Calculated properties

A surface Ni atom (bonded to 4 Si, and to C of the adsorbate; 0.1 Å above the adsorbate-free surface's top heavy atom) beside reacted hexafluorobutadiene (split into C4F5 (on Ni and Si) and F (on Si)) on clean (010) face of orthorhombic NiSi (Pnma, shortest axis b) (surface coverage 0.89 nm⁻²) was studied in r2SCAN ΔSCF on r2SCAN+rVV10 geometries (remark: its lab check passed, but had no case like this; the thin slab distorts; the surface is metastable, as it has a lower form; other products may be lower), where its Ni 2p3/2 BE shift from the substrate signal equals -0.47 eV, its Ni 2p3/2 initial-state shift vs. the substrate line equals -0.41 eV and its relaxation contribution to the Ni 2p3/2 chemical shift with respect to the substrate peak equals -0.06 eV.